Relaxed structures from a DFT study of B at the Σ17 (410)[001] symmetric tilt grain boundary in fcc Cu

They can include metastable forms and reference structures, such as a clean host or a free molecule. Learned potentials proposed many of the starting structures, and made any amorphous part.

A periodic cell (BCu162), relaxed in r2SCAN with the first 27 atoms held:
163
Lattice="5.3635 -7.3714 0 5.3635 7.3714 0 0 0 23.923" pbc="T T T"
Cu 3.576 -4.219 0
Cu 7.151 -4.219 0
Cu 1.788 -2.368 0
Cu 5.363 -2.368 0
Cu 8.939 -2.368 0
Cu 3.576 -0.563 0
Cu 7.151 -0.563 0
Cu 5.363 3.152 0
Cu 5.363 6.808 0
Cu 5.363 -5.794 1.153
Cu 3.576 1.577 1.153
Cu 7.151 1.577 1.153
Cu 1.788 -0.205 1.53
Cu 5.363 -0.205 1.53
Cu 8.939 -0.205 1.53
Cu 3.576 -2.046 1.851
Cu 7.151 -2.046 1.851
Cu 5.363 5.325 1.851
Cu 3.576 -2.046 22.072
Cu 7.151 -2.046 22.072
Cu 5.363 5.325 22.072
Cu 1.788 -0.205 22.393
Cu 5.363 -0.205 22.393
Cu 8.939 -0.205 22.393
Cu 5.363 -5.794 22.77
Cu 3.576 1.577 22.77
Cu 7.151 1.577 22.77
Cu 5.364 -3.661 2.19
Cu 3.575 3.71 2.19
Cu 7.153 3.71 2.19
Cu 1.787 2.006 2.73
Cu 5.364 2.004 2.73
Cu 8.941 2.006 2.729
Cu 5.364 -7.182 3.199
Cu 3.576 0.19 3.201
Cu 7.153 0.19 3.201
Cu 1.791 -1.554 3.607
Cu 5.366 -1.55 3.612
Cu 8.94 -1.554 3.607
Cu 3.582 -3.252 4.02
Cu 7.149 -3.253 4.02
Cu 5.365 4.119 4.013
Cu 5.366 -4.969 4.431
Cu 3.574 2.402 4.425
Cu 7.157 2.402 4.424
Cu 1.786 0.648 4.884
Cu 8.946 0.648 4.884
Cu 5.367 0.652 4.886
Cu 3.577 -1.099 5.347
Cu 7.16 -1.098 5.347
Cu 5.368 6.265 5.342
Cu 5.369 -2.824 5.776
Cu 3.581 4.54 5.766
Cu 7.158 4.541 5.765
Cu 3.586 -4.553 6.175
Cu 7.152 -4.554 6.175
Cu 5.37 2.829 6.16
Cu 5.369 -6.283 6.603
Cu 3.572 1.097 6.589
Cu 7.168 1.099 6.589
Cu 1.78 -0.66 7.056
Cu 8.962 -0.659 7.054
Cu 5.371 -0.644 7.051
Cu 3.575 -2.411 7.51
Cu 7.17 -2.412 7.507
Cu 5.373 4.959 7.52
Cu 5.372 -4.136 7.927
Cu 3.577 3.246 7.92
Cu 7.166 3.247 7.922
Cu 1.789 1.537 8.345
Cu 8.955 1.538 8.345
Cu 5.37 1.569 8.295
Cu 3.56 -0.198 8.72
Cu 7.185 -0.198 8.719
Cu 5.374 7.172 8.771
Cu 1.806 -2.017 9.235
Cu 5.376 -2.018 9.157
Cu 8.942 -2.013 9.227
Cu 3.586 -3.73 9.749
Cu 7.163 -3.73 9.747
Cu 5.371 3.654 9.746
Cu 5.375 -5.337 10.118
Cu 3.585 2.038 10.094
Cu 7.161 2.041 10.095
Cu 5.375 0.243 10.304
Cu 1.823 0.186 10.454
Cu 8.926 0.191 10.451
Cu 3.634 -1.594 10.788
Cu 7.124 -1.596 10.791
Cu 5.37 5.779 10.809
Cu 5.377 -3.232 11.947
Cu 5.373 -6.822 11.96
B 5.378 -1.076 11.954
Cu 3.681 0.545 11.957
Cu 7.069 0.547 11.957
Cu 1.833 2.325 11.96
Cu 8.915 2.328 11.961
Cu 5.375 2.433 11.959
Cu 3.563 4.228 11.997
Cu 7.185 4.227 11.956
Cu 3.637 -1.6 13.126
Cu 7.11 -1.597 13.129
Cu 5.378 5.78 13.114
Cu 1.825 0.188 13.465
Cu 8.923 0.187 13.466
Cu 5.373 0.243 13.61
Cu 5.372 -5.339 13.801
Cu 3.585 2.039 13.823
Cu 7.159 2.035 13.826
Cu 3.583 -3.733 14.175
Cu 7.16 -3.731 14.173
Cu 5.372 3.652 14.176
Cu 1.81 -2.017 14.686
Cu 8.938 -2.017 14.683
Cu 5.371 -2.015 14.771
Cu 5.374 7.172 15.148
Cu 3.561 -0.2 15.198
Cu 7.182 -0.199 15.199
Cu 1.788 1.536 15.575
Cu 8.956 1.536 15.577
Cu 5.369 1.565 15.623
Cu 5.372 -4.139 15.994
Cu 3.576 3.246 15.998
Cu 7.165 3.245 15.998
Cu 3.573 -2.411 16.415
Cu 7.17 -2.411 16.413
Cu 5.37 4.96 16.396
Cu 1.779 -0.66 16.865
Cu 8.96 -0.66 16.863
Cu 5.37 -0.642 16.874
Cu 5.37 -6.284 17.318
Cu 3.57 1.096 17.331
Cu 7.167 1.097 17.331
Cu 3.586 -4.552 17.748
Cu 7.153 -4.553 17.746
Cu 5.368 2.829 17.759
Cu 5.369 -2.825 18.147
Cu 3.58 4.541 18.154
Cu 7.155 4.542 18.155
Cu 3.576 -1.098 18.576
Cu 7.159 -1.098 18.575
Cu 5.368 6.266 18.578
Cu 1.786 0.646 19.037
Cu 8.948 0.646 19.036
Cu 5.366 0.653 19.035
Cu 5.366 -4.97 19.49
Cu 3.574 2.403 19.496
Cu 7.157 2.402 19.496
Cu 3.58 -3.251 19.903
Cu 7.149 -3.251 19.902
Cu 5.365 4.12 19.908
Cu 1.79 -1.554 20.314
Cu 8.94 -1.554 20.313
Cu 5.364 -1.55 20.31
Cu 5.365 -7.183 20.723
Cu 3.576 0.191 20.722
Cu 7.153 0.19 20.721
Cu 1.787 2.008 21.193
Cu 5.365 2.007 21.193
Cu 8.941 2.007 21.192
Cu 5.363 -3.66 21.731
Cu 3.575 3.71 21.73
Cu 7.152 3.711 21.731

A periodic cell (BCu161), relaxed in r2SCAN with the first 27 atoms held:
162
Lattice="5.3635 -7.3714 0 5.3635 7.3714 0 0 0 23.923" pbc="T T T"
Cu 3.576 -4.219 0
Cu 7.151 -4.219 0
Cu 1.788 -2.368 0
Cu 5.363 -2.368 0
Cu 8.939 -2.368 0
Cu 3.576 -0.563 0
Cu 7.151 -0.563 0
Cu 5.363 3.152 0
Cu 5.363 6.808 0
Cu 5.363 -5.794 1.153
Cu 3.576 1.577 1.153
Cu 7.151 1.577 1.153
Cu 1.788 -0.205 1.53
Cu 5.363 -0.205 1.53
Cu 8.939 -0.205 1.53
Cu 3.576 -2.046 1.851
Cu 7.151 -2.046 1.851
Cu 5.363 5.325 1.851
Cu 3.576 -2.046 22.072
Cu 7.151 -2.046 22.072
Cu 5.363 5.325 22.072
Cu 1.788 -0.205 22.393
Cu 5.363 -0.205 22.393
Cu 8.939 -0.205 22.393
Cu 5.363 -5.794 22.77
Cu 3.576 1.577 22.77
Cu 7.151 1.577 22.77
Cu 5.363 -3.662 2.203
Cu 3.577 3.709 2.203
Cu 7.151 3.709 2.204
Cu 1.788 2.006 2.743
Cu 5.364 2.004 2.748
Cu 8.94 2.005 2.744
Cu 5.365 -7.177 3.212
Cu 3.579 0.195 3.212
Cu 7.15 0.196 3.213
Cu 1.793 -1.548 3.622
Cu 5.365 -1.548 3.624
Cu 8.939 -1.548 3.622
Cu 3.58 -3.25 4.039
Cu 7.151 -3.249 4.038
Cu 5.366 4.123 4.035
Cu 5.367 -4.963 4.451
Cu 3.574 2.406 4.455
Cu 7.157 2.406 4.456
Cu 1.792 0.657 4.906
Cu 5.366 0.657 4.918
Cu 8.942 0.657 4.907
Cu 3.587 -1.09 5.371
Cu 7.149 -1.089 5.37
Cu 5.369 6.276 5.364
Cu 5.37 -2.818 5.806
Cu 3.575 4.55 5.792
Cu 7.162 4.55 5.792
Cu 3.59 -4.544 6.215
Cu 7.15 -4.543 6.215
Cu 5.369 2.829 6.202
Cu 5.37 -6.266 6.626
Cu 3.573 1.106 6.638
Cu 7.166 1.106 6.639
Cu 1.795 -0.645 7.076
Cu 5.371 -0.628 7.111
Cu 8.947 -0.645 7.076
Cu 3.588 -2.387 7.547
Cu 7.156 -2.388 7.548
Cu 5.372 4.965 7.534
Cu 5.371 -4.127 7.991
Cu 3.574 3.259 7.959
Cu 7.173 3.26 7.957
Cu 1.775 1.544 8.408
Cu 8.967 1.543 8.408
Cu 5.373 1.572 8.37
Cu 3.536 -0.164 8.805
Cu 7.211 -0.167 8.806
Cu 5.372 7.171 8.755
Cu 1.791 -1.99 9.241
Cu 5.374 -1.984 9.242
Cu 8.958 -1.991 9.243
Cu 3.612 -3.705 9.784
Cu 7.136 -3.704 9.784
Cu 5.374 3.69 9.796
Cu 3.572 2.062 10.127
Cu 7.175 2.061 10.126
Cu 5.374 -5.385 10.239
Cu 5.375 0.212 10.412
Cu 1.689 0.208 10.603
Cu 9.062 0.208 10.603
Cu 3.571 -1.564 10.81
Cu 7.181 -1.564 10.811
Cu 5.376 5.846 10.836
B 5.377 -6.76 11.952
Cu 5.375 -3.099 11.964
Cu 3.622 0.568 11.958
Cu 7.128 0.569 11.958
Cu 1.784 2.377 11.959
Cu 5.372 2.378 11.961
Cu 8.963 2.375 11.959
Cu 3.579 4.212 11.957
Cu 7.169 4.211 11.958
Cu 3.566 -1.567 13.107
Cu 7.183 -1.568 13.108
Cu 5.375 5.825 13.089
Cu 1.682 0.202 13.309
Cu 9.066 0.201 13.309
Cu 5.374 0.212 13.504
Cu 5.373 -5.391 13.676
Cu 3.567 2.057 13.793
Cu 7.177 2.057 13.793
Cu 3.612 -3.708 14.136
Cu 7.131 -3.709 14.137
Cu 5.371 3.678 14.132
Cu 1.791 -1.996 14.68
Cu 5.372 -1.985 14.676
Cu 8.955 -1.996 14.68
Cu 3.532 -0.168 15.11
Cu 7.211 -0.17 15.111
Cu 5.372 7.168 15.164
Cu 1.772 1.539 15.512
Cu 8.969 1.538 15.511
Cu 5.372 1.566 15.551
Cu 5.37 -4.132 15.926
Cu 3.571 3.253 15.963
Cu 7.172 3.253 15.962
Cu 3.588 -2.39 16.373
Cu 7.154 -2.39 16.372
Cu 5.372 4.962 16.387
Cu 1.794 -0.647 16.845
Cu 5.369 -0.629 16.808
Cu 8.946 -0.647 16.846
Cu 5.369 -6.27 17.294
Cu 3.572 1.101 17.28
Cu 7.166 1.101 17.28
Cu 3.589 -4.547 17.706
Cu 7.149 -4.546 17.706
Cu 5.37 2.827 17.719
Cu 5.368 -2.82 18.114
Cu 3.575 4.549 18.129
Cu 7.163 4.548 18.129
Cu 3.587 -1.09 18.55
Cu 7.148 -1.09 18.551
Cu 5.368 6.276 18.559
Cu 1.792 0.654 19.014
Cu 5.367 0.654 19.002
Cu 8.942 0.654 19.015
Cu 5.365 -4.964 19.47
Cu 3.575 2.404 19.465
Cu 7.157 2.403 19.466
Cu 3.58 -3.248 19.884
Cu 7.151 -3.249 19.884
Cu 5.365 4.123 19.886
Cu 1.793 -1.548 20.3
Cu 5.365 -1.548 20.296
Cu 8.937 -1.548 20.3
Cu 5.364 -7.178 20.711
Cu 3.579 0.194 20.709
Cu 7.151 0.194 20.71
Cu 1.788 2.005 21.178
Cu 5.364 2.004 21.175
Cu 8.94 2.006 21.179
Cu 5.364 -3.661 21.717
Cu 3.576 3.709 21.716
Cu 7.151 3.709 21.717

A periodic cell (BCu162), relaxed in r2SCAN with the first 27 atoms held:
163
Lattice="5.3635 -7.3714 0 5.3635 7.3714 0 0 0 23.923" pbc="T T T"
Cu 3.576 -4.219 0
Cu 7.151 -4.219 0
Cu 1.788 -2.368 0
Cu 5.363 -2.368 0
Cu 8.939 -2.368 0
Cu 3.576 -0.563 0
Cu 7.151 -0.563 0
Cu 5.363 3.152 0
Cu 5.363 6.808 0
Cu 5.363 -5.794 1.153
Cu 3.576 1.577 1.153
Cu 7.151 1.577 1.153
Cu 1.788 -0.205 1.53
Cu 5.363 -0.205 1.53
Cu 8.939 -0.205 1.53
Cu 3.576 -2.046 1.851
Cu 7.151 -2.046 1.851
Cu 5.363 5.325 1.851
Cu 3.576 -2.046 22.072
Cu 7.151 -2.046 22.072
Cu 5.363 5.325 22.072
Cu 1.788 -0.205 22.393
Cu 5.363 -0.205 22.393
Cu 8.939 -0.205 22.393
Cu 5.363 -5.794 22.77
Cu 3.576 1.577 22.77
Cu 7.151 1.577 22.77
Cu 5.364 -3.664 2.194
Cu 3.572 3.707 2.186
Cu 7.154 3.707 2.186
Cu 1.784 2.001 2.73
Cu 5.363 2.006 2.718
Cu 8.944 2.001 2.73
Cu 5.365 -7.184 3.2
Cu 3.573 0.184 3.192
Cu 7.157 0.185 3.192
Cu 1.784 -1.561 3.599
Cu 5.367 -1.56 3.603
Cu 8.946 -1.561 3.599
Cu 3.574 -3.263 4.018
Cu 7.157 -3.263 4.018
Cu 5.364 4.103 4.007
Cu 5.367 -4.98 4.436
Cu 3.577 2.384 4.421
Cu 7.155 2.386 4.421
Cu 1.788 0.633 4.884
Cu 5.367 0.644 4.858
Cu 8.946 0.634 4.884
Cu 3.568 -1.11 5.32
Cu 7.169 -1.109 5.321
Cu 5.367 6.254 5.34
Cu 5.369 -2.838 5.758
Cu 3.601 4.523 5.751
Cu 7.135 4.524 5.751
Cu 3.569 -4.576 6.168
Cu 7.169 -4.577 6.168
Cu 5.368 2.792 6.161
Cu 5.371 -6.312 6.6
Cu 3.583 1.065 6.594
Cu 7.155 1.065 6.593
Cu 5.369 -0.644 6.993
Cu 1.79 -0.685 7.058
Cu 8.953 -0.686 7.059
Cu 3.545 -2.42 7.45
Cu 7.196 -2.421 7.45
Cu 5.372 4.944 7.532
Cu 5.371 -4.171 7.865
Cu 3.608 3.222 7.911
Cu 7.133 3.221 7.91
Cu 1.818 1.48 8.322
Cu 5.37 1.512 8.334
Cu 8.926 1.479 8.321
Cu 3.588 -0.244 8.768
Cu 7.156 -0.246 8.765
Cu 5.373 7.125 8.759
Cu 5.372 -1.979 9.02
Cu 1.835 -2.042 9.263
Cu 8.911 -2.041 9.264
Cu 3.563 -3.771 9.617
Cu 7.181 -3.769 9.625
Cu 5.373 3.64 9.767
Cu 5.373 -5.407 10.035
Cu 3.584 2.017 10.099
Cu 7.163 2.014 10.097
Cu 1.813 0.14 10.439
Cu 8.934 0.141 10.438
Cu 5.375 0.215 10.422
B 5.368 -3.348 10.571
Cu 5.374 5.774 10.819
Cu 3.808 -1.743 10.865
Cu 6.939 -1.738 10.865
Cu 3.635 -4.923 11.922
Cu 7.11 -4.926 11.923
Cu 3.568 0.528 11.944
Cu 7.182 0.53 11.945
Cu 5.372 -6.8 11.952
Cu 5.374 2.329 11.954
Cu 3.642 4.215 12.005
Cu 7.103 4.216 12.018
Cu 5.376 -3.097 12.55
Cu 5.37 5.823 13.131
Cu 3.496 -1.545 13.17
Cu 7.255 -1.546 13.169
Cu 1.782 0.248 13.502
Cu 5.373 0.187 13.477
Cu 8.962 0.25 13.504
Cu 3.577 2.047 13.783
Cu 7.167 2.047 13.786
Cu 5.373 -5.335 13.857
Cu 5.371 3.664 14.149
Cu 3.551 -3.698 14.222
Cu 7.193 -3.698 14.223
Cu 1.758 -1.983 14.746
Cu 8.986 -1.982 14.75
Cu 5.373 -1.954 14.761
Cu 3.576 -0.165 15.191
Cu 7.167 -0.166 15.191
Cu 5.372 7.198 15.197
Cu 1.803 1.562 15.6
Cu 5.371 1.551 15.563
Cu 8.94 1.562 15.602
Cu 5.372 -4.1 16.006
Cu 3.6 3.249 15.993
Cu 7.142 3.251 15.994
Cu 3.569 -2.383 16.425
Cu 7.173 -2.383 16.427
Cu 5.371 4.972 16.438
Cu 1.79 -0.633 16.885
Cu 5.369 -0.631 16.887
Cu 8.95 -0.632 16.887
Cu 5.369 -6.254 17.332
Cu 3.585 1.109 17.334
Cu 7.152 1.11 17.334
Cu 3.576 -4.533 17.749
Cu 7.161 -4.533 17.749
Cu 5.369 2.823 17.752
Cu 5.367 -2.813 18.155
Cu 3.583 4.551 18.16
Cu 7.153 4.551 18.16
Cu 3.576 -1.086 18.588
Cu 7.158 -1.087 18.588
Cu 5.368 6.288 18.589
Cu 1.791 0.665 19.044
Cu 5.367 0.66 19.048
Cu 8.942 0.665 19.043
Cu 5.365 -4.957 19.498
Cu 3.577 2.411 19.499
Cu 7.154 2.411 19.499
Cu 3.577 -3.245 19.906
Cu 7.153 -3.246 19.905
Cu 5.366 4.126 19.905
Cu 1.788 -1.545 20.317
Cu 5.365 -1.547 20.315
Cu 8.941 -1.546 20.316
Cu 5.364 -7.172 20.727
Cu 3.577 0.198 20.727
Cu 7.153 0.198 20.727
Cu 1.788 2.014 21.198
Cu 5.365 2.013 21.196
Cu 8.94 2.014 21.198
Cu 5.365 -3.658 21.735
Cu 3.576 3.713 21.733
Cu 7.151 3.713 21.733

A periodic cell (BCu162), relaxed in r2SCAN with the first 27 atoms held:
163
Lattice="5.3635 -7.3714 0 5.3635 7.3714 0 0 0 23.923" pbc="T T T"
Cu 3.576 -4.219 0
Cu 7.151 -4.219 0
Cu 1.788 -2.368 0
Cu 5.363 -2.368 0
Cu 8.939 -2.368 0
Cu 3.576 -0.563 0
Cu 7.151 -0.563 0
Cu 5.363 3.152 0
Cu 5.363 6.808 0
Cu 5.363 -5.794 1.153
Cu 3.576 1.577 1.153
Cu 7.151 1.577 1.153
Cu 1.788 -0.205 1.53
Cu 5.363 -0.205 1.53
Cu 8.939 -0.205 1.53
Cu 3.576 -2.046 1.851
Cu 7.151 -2.046 1.851
Cu 5.363 5.325 1.851
Cu 3.576 -2.046 22.072
Cu 7.151 -2.046 22.072
Cu 5.363 5.325 22.072
Cu 1.788 -0.205 22.393
Cu 5.363 -0.205 22.393
Cu 8.939 -0.205 22.393
Cu 5.363 -5.794 22.77
Cu 3.576 1.577 22.77
Cu 7.151 1.577 22.77
Cu 5.364 -3.661 2.191
Cu 3.575 3.71 2.191
Cu 7.152 3.711 2.189
Cu 1.788 2.007 2.729
Cu 5.362 2.006 2.73
Cu 8.94 2.006 2.729
Cu 5.364 -7.18 3.201
Cu 3.577 0.191 3.201
Cu 7.152 0.189 3.203
Cu 1.789 -1.553 3.608
Cu 5.366 -1.553 3.61
Cu 8.94 -1.553 3.609
Cu 3.579 -3.253 4.018
Cu 7.153 -3.253 4.021
Cu 5.363 4.118 4.018
Cu 5.368 -4.968 4.429
Cu 3.575 2.403 4.429
Cu 7.153 2.405 4.423
Cu 5.365 0.648 4.885
Cu 8.942 0.649 4.885
Cu 1.791 0.651 4.885
Cu 3.579 -1.102 5.342
Cu 5.368 6.27 5.342
Cu 7.156 -1.104 5.351
Cu 5.37 -2.83 5.773
Cu 3.578 4.541 5.772
Cu 7.155 4.542 5.768
Cu 3.584 -4.551 6.169
Cu 7.156 -4.549 6.18
Cu 5.364 2.819 6.168
Cu 5.372 -6.276 6.596
Cu 3.577 1.096 6.597
Cu 7.156 1.097 6.588
Cu 8.949 -0.655 7.05
Cu 1.795 -0.649 7.048
Cu 5.367 -0.657 7.051
Cu 3.583 -2.414 7.507
Cu 7.158 -2.419 7.533
Cu 5.37 4.958 7.504
Cu 5.373 -4.126 7.936
Cu 3.58 3.245 7.935
Cu 7.157 3.239 7.918
Cu 5.367 1.546 8.325
Cu 8.949 1.547 8.324
Cu 1.795 1.555 8.349
Cu 3.581 -0.2 8.738
Cu 7.159 -0.195 8.718
Cu 5.375 7.171 8.738
Cu 1.795 -2.009 9.182
Cu 5.355 -2.008 9.207
Cu 8.967 -2.006 9.202
Cu 3.561 -3.722 9.76
Cu 7.159 -3.723 9.831
Cu 5.392 3.649 9.761
Cu 5.349 -5.357 10.092
Cu 3.607 2.014 10.093
Cu 7.16 2.01 10.076
Cu 1.797 0.189 10.421
Cu 5.375 0.2 10.404
Cu 8.949 0.201 10.403
Cu 3.549 -1.578 10.794
Cu 7.164 -1.523 10.772
Cu 5.405 5.791 10.797
Cu 5.352 -6.838 11.959
Cu 5.149 -3.189 11.951
B 7.162 -3.161 11.962
Cu 3.608 0.532 11.958
Cu 7.163 0.563 11.957
Cu 1.799 2.228 11.959
Cu 5.422 2.313 11.96
Cu 8.901 2.315 11.961
Cu 3.813 4.177 11.985
Cu 7.162 4.196 11.96
Cu 3.553 -1.582 13.124
Cu 7.156 -1.523 13.146
Cu 5.414 5.791 13.127
Cu 1.798 0.19 13.499
Cu 5.374 0.204 13.515
Cu 8.948 0.2 13.515
Cu 5.351 -5.359 13.826
Cu 3.609 2.014 13.825
Cu 7.162 2.009 13.842
Cu 7.162 -3.723 14.094
Cu 3.565 -3.724 14.163
Cu 5.392 3.648 14.162
Cu 1.799 -2.009 14.739
Cu 5.356 -2.007 14.719
Cu 8.965 -2.007 14.715
Cu 3.581 -0.201 15.181
Cu 7.158 -0.195 15.2
Cu 5.376 7.172 15.181
Cu 5.367 1.546 15.598
Cu 8.951 1.545 15.598
Cu 1.798 1.553 15.574
Cu 5.375 -4.129 15.985
Cu 3.581 3.243 15.985
Cu 7.158 3.237 16.002
Cu 3.583 -2.416 16.415
Cu 7.16 -2.419 16.388
Cu 5.371 4.958 16.413
Cu 5.366 -0.657 16.873
Cu 8.949 -0.656 16.871
Cu 1.795 -0.649 16.874
Cu 5.374 -6.278 17.326
Cu 3.579 1.094 17.325
Cu 7.157 1.095 17.332
Cu 7.157 -4.549 17.743
Cu 3.585 -4.552 17.753
Cu 5.366 2.82 17.753
Cu 5.371 -2.831 18.149
Cu 3.578 4.541 18.149
Cu 7.156 4.541 18.153
Cu 3.579 -1.102 18.58
Cu 7.156 -1.104 18.572
Cu 5.369 6.27 18.579
Cu 5.366 0.648 19.036
Cu 8.944 0.649 19.036
Cu 1.792 0.651 19.036
Cu 5.369 -4.969 19.494
Cu 3.576 2.402 19.493
Cu 7.154 2.403 19.498
Cu 3.58 -3.253 19.904
Cu 7.154 -3.252 19.903
Cu 5.364 4.119 19.904
Cu 1.789 -1.553 20.312
Cu 5.366 -1.553 20.311
Cu 8.94 -1.553 20.311
Cu 5.364 -7.18 20.722
Cu 3.577 0.191 20.722
Cu 7.153 0.191 20.719
Cu 1.789 2.008 21.195
Cu 5.364 2.006 21.192
Cu 8.941 2.006 21.193
Cu 5.364 -3.661 21.732
Cu 3.576 3.71 21.731
Cu 7.152 3.711 21.73

A periodic cell (BCu162), relaxed in r2SCAN with the first 27 atoms held:
163
Lattice="5.3635 -7.3714 0 5.3635 7.3714 0 0 0 23.923" pbc="T T T"
Cu 3.576 -4.219 0
Cu 7.151 -4.219 0
Cu 1.788 -2.368 0
Cu 5.363 -2.368 0
Cu 8.939 -2.368 0
Cu 3.576 -0.563 0
Cu 7.151 -0.563 0
Cu 5.363 3.152 0
Cu 5.363 6.808 0
Cu 5.363 -5.794 1.153
Cu 3.576 1.577 1.153
Cu 7.151 1.577 1.153
Cu 1.788 -0.205 1.53
Cu 5.363 -0.205 1.53
Cu 8.939 -0.205 1.53
Cu 3.576 -2.046 1.851
Cu 7.151 -2.046 1.851
Cu 5.363 5.325 1.851
Cu 3.576 -2.046 22.072
Cu 7.151 -2.046 22.072
Cu 5.363 5.325 22.072
Cu 1.788 -0.205 22.393
Cu 5.363 -0.205 22.393
Cu 8.939 -0.205 22.393
Cu 5.363 -5.794 22.77
Cu 3.576 1.577 22.77
Cu 7.151 1.577 22.77
Cu 5.362 -3.655 2.19
Cu 3.576 3.717 2.196
Cu 7.147 3.718 2.192
Cu 1.789 2.02 2.733
Cu 5.362 2.021 2.732
Cu 8.935 2.023 2.723
Cu 5.363 -7.162 3.205
Cu 3.576 0.21 3.211
Cu 7.146 0.205 3.202
Cu 1.788 -1.529 3.619
Cu 5.357 -1.534 3.613
Cu 8.939 -1.534 3.618
Cu 3.566 -3.228 4.021
Cu 7.148 -3.225 4.02
Cu 5.366 4.147 4.034
Cu 5.352 -4.938 4.424
Cu 3.583 2.436 4.439
Cu 7.149 2.433 4.43
Cu 1.787 0.688 4.897
Cu 5.369 0.681 4.897
Cu 8.927 0.686 4.877
Cu 3.575 -1.064 5.365
Cu 7.141 -1.072 5.353
Cu 5.365 6.314 5.358
Cu 5.342 -2.794 5.776
Cu 3.578 4.585 5.793
Cu 7.157 4.589 5.791
Cu 3.559 -4.501 6.187
Cu 7.143 -4.495 6.151
Cu 5.384 2.866 6.194
Cu 5.335 -6.214 6.594
Cu 3.596 1.139 6.605
Cu 7.153 1.149 6.614
Cu 8.921 -0.59 7.036
Cu 1.789 -0.589 7.074
Cu 5.371 -0.62 7.08
Cu 7.094 -2.384 7.526
Cu 5.392 5.022 7.529
Cu 3.574 -2.362 7.552
Cu 3.597 3.274 7.918
Cu 5.323 -4.058 7.952
Cu 7.175 3.337 7.994
Cu 1.769 1.649 8.253
Cu 5.409 1.596 8.368
Cu 8.912 1.649 8.366
Cu 5.316 7.248 8.735
Cu 7.15 -0.158 8.757
Cu 3.612 -0.138 8.755
Cu 8.896 -1.973 9.085
Cu 1.793 -1.861 9.265
Cu 5.309 -2.002 9.364
Cu 7.166 -3.712 9.766
Cu 5.396 3.699 9.758
Cu 5.271 -5.207 10.13
Cu 3.624 2.093 10.105
Cu 7.194 2.121 10.167
Cu 3.477 -3.347 10.301
Cu 1.764 0.446 10.253
Cu 8.925 0.291 10.407
Cu 5.388 0.175 10.45
B 3.657 -1.241 10.553
Cu 7.292 -1.566 10.809
Cu 5.069 5.78 10.787
Cu 1.899 -1.417 11.69
Cu 5.429 -6.877 11.93
Cu 5.665 -3.32 11.89
Cu 3.55 0.42 11.904
Cu 7.168 0.573 11.978
Cu 1.878 2.255 11.982
Cu 5.262 2.253 11.974
Cu 9.043 2.266 12.063
Cu 3.52 4.144 12.11
Cu 7.113 3.744 12.34
Cu 3.964 -1.838 12.721
Cu 7.127 -1.601 13.121
Cu 5.328 5.697 13.128
Cu 5.366 0.149 13.489
Cu 8.972 0.124 13.494
Cu 1.805 0.173 13.555
Cu 5.412 -5.415 13.842
Cu 3.578 1.936 13.829
Cu 7.174 1.901 13.931
Cu 3.633 -3.781 14.196
Cu 7.169 -3.764 14.161
Cu 5.356 3.566 14.2
Cu 1.893 -2.088 14.56
Cu 5.368 -2.067 14.716
Cu 8.926 -2.068 14.717
Cu 3.605 -0.307 15.121
Cu 7.16 -0.27 15.193
Cu 5.385 7.099 15.177
Cu 1.812 1.491 15.606
Cu 5.359 1.475 15.604
Cu 8.977 1.478 15.6
Cu 5.388 -4.18 16.009
Cu 3.584 3.197 16
Cu 7.174 3.209 16.001
Cu 3.586 -2.461 16.413
Cu 7.156 -2.462 16.424
Cu 5.402 4.918 16.375
Cu 1.817 -0.722 16.826
Cu 5.366 -0.708 16.871
Cu 8.957 -0.708 16.865
Cu 5.385 -6.331 17.325
Cu 3.584 1.036 17.313
Cu 7.163 1.053 17.318
Cu 5.373 2.788 17.742
Cu 3.589 -4.592 17.75
Cu 7.167 -4.59 17.756
Cu 3.596 4.511 18.149
Cu 5.369 -2.865 18.161
Cu 7.16 4.506 18.155
Cu 3.58 -1.137 18.581
Cu 7.161 -1.131 18.575
Cu 5.383 6.233 18.566
Cu 1.799 0.61 19.024
Cu 5.369 0.618 19.029
Cu 8.95 0.616 19.028
Cu 5.372 -4.998 19.492
Cu 3.584 2.374 19.485
Cu 7.155 2.374 19.488
Cu 3.579 -3.276 19.908
Cu 7.16 -3.27 19.903
Cu 5.37 4.097 19.906
Cu 1.791 -1.572 20.315
Cu 5.368 -1.57 20.314
Cu 8.947 -1.568 20.31
Cu 5.369 -7.198 20.718
Cu 3.578 0.175 20.721
Cu 7.155 0.175 20.72
Cu 1.793 1.991 21.184
Cu 5.365 1.991 21.186
Cu 8.941 1.99 21.186
Cu 5.366 -3.668 21.729
Cu 3.577 3.704 21.724
Cu 7.152 3.703 21.732
